Computed values

DFT-PBEsol run on cubic perovskite calcium titanium trioxide finished: formation energy from the elements = -3.18 eV atom⁻¹ [experiment: CaTiO3 (Pnma): formation enthalpy -1660.6 kJ/mol (298 K)]
PBE+U run on ScSbCo2O6 (R3) finished: formation energy from the elements = -2.20 eV atom⁻¹
SevenNet-0 (machine-learned potential) run on Ag2I3K (Cmcm, #63) finished: formation energy from the elements = -0.78 eV atom⁻¹
SevenNet-0 (machine-learned potential) run on Pt2Co3Ge2Si3 (P3m1) finished: formation energy from the elements = -0.08 eV atom⁻¹
DFT (r2SCAN) run on H4N2TeZn (P21, #4) finished: formation energy from the elements = -0.23 eV atom⁻¹
DFT-PBE run on CuZr (Cm, #8) (remark: doubtful: it includes the strain energy of another functional's geometry) finished: formation energy from the elements = -0.12 eV atom⁻¹
DFT (LDA) run on GePd4Si3 (Pm, #6) finished: formation energy from the elements = -0.59 eV atom⁻¹
rev-vdW-DF2 run on Cl2Cr2OTe (Pmm2, #25) finished: formation energy from the elements = -0.83 eV atom⁻¹